orthorhombic Y₂O₂S (yttrium oxysulfide) (Immm, orthorhombic) by r2SCAN meta-GGA -> atomic volume 19.4 Å³/atom
orthorhombic RbNbTeO₆ (Imma, orthorhombic) by r2SCAN+rVV10 -> atomic volume 15.0 Å³/atom